compound & symmetry & system & theory & remark & result \\
\hline
AlCl3 & C2/m & - & PBE+D3(BJ) & - & m$_h$* (harmonic average over directions) 1.599 m_e \\
monoclinic Ga$_2$Al$_3$P$_4$As & Cm, no. 8 & - & DFT-PBEsol & - & m$_h$* (harmonic average over directions) 0.269 m_e; Voigt–Reuss–Hill shear modulus 46.93 GPa; VRH Young's modulus 118.4 GPa; isotropic Poisson ratio (VRH) 0.262; H$_V$ (empirical estimate) 7.087 GPa \\
rhombohedral MoAsF & R3m, no. 160 & - & DFT-PBE & doubtful & m$_h$* (harmonic average over directions) 1.748 m_e \\
SnCa2ZnHf4O12 & Immm & - & DFT-PBE & - & m$_h$* (harmonic average over directions) 5.438 m_e \\
rhombohedral ordered AlP$_{0.8}$As$_{0.2}$ & R3m, no. 160 & - & DFT-PBE & - & m$_h$* (harmonic average over directions) 0.365 m_e; Voigt–Reuss–Hill shear modulus 45.61 GPa; VRH Young's modulus 114.8 GPa; elastic constant C$_{11}$ 148.8 GPa; elastic constant C$_{12}$ 49.40 GPa \\
orthorhombic MgGe$_5$O$_6$ & Pmm2, no. 25 & - & r2SCAN+rVV10 & - & m$_h$* (harmonic average over directions) 0.914 m_e \\
trigonal germanium(IV) nitride & P31c, no. 159 & - & DFT (LDA) & doubtful & m$_h$* (harmonic average over directions) 1.353 m_e \\
rhombohedral ZnGeHfSnO$_6$ & R3, no. 146 & - & DFT (LDA) & - & m$_h$* (harmonic average over directions) 2.338 m_e \\
hexagonal AlVC$_2$ & P6$_3$mc, no. 186 & - & DFT (LDA) & doubtful & m$_h$* (harmonic average over directions) 1.268 m_e \\
orthorhombic SrPbSiGeO$_6$ & Pmmm, no. 47 & - & DFT-PBE & - & m$_h$* (harmonic average over directions) 0.625 m_e \\
CdZn3Se2Te2 & Cmm2 & - & DFT-r2SCAN & - & m$_h$* (harmonic average over directions) 0.241 m_e \\
Mo4S5TeSe2 & Pm & - & PBE+D3(BJ) & - & m$_h$* (harmonic average over directions) 0.906 m_e; ΔE$_{mix}$ vs. Pm Mo$_4$S$_5$Se$_3$ and Pm Mo$_4$S$_5$Te$_3$ -0.172 meV per atom \\
tetragonal LaSi$_2$TaO$_8$ & I$\bar{4}$m2, no. 119 & - & DFT-PBE & doubtful & m$_h$* (harmonic average over directions) 1.354 m_e \\
monoclinic MnZnCl$_4$ & C2/m, no. 12 & nanosheet, 1L & rVV10 & doubtful & m$_h$* (harmonic average over directions) 1.437 m_e \\
Mo2S3Se & Pm & - & DFT (LDA) & - & m$_h$* (harmonic average over directions) 0.700 m_e \\
trigonal Sc$_3$In$_4$GaBAl$_3$N$_{12}$ & P3, no. 143 & - & r2SCAN+D3(BJ)-ATM & - & m$_h$* (harmonic average over directions) 0.763 m_e; ΔE$_{mix}$ vs. P31m Sc$_3$Ga$_5$BAl$_3$N$_{12}$ and P31m Sc$_3$In$_5$BAl$_3$N$_{12}$ -6.237 meV per atom \\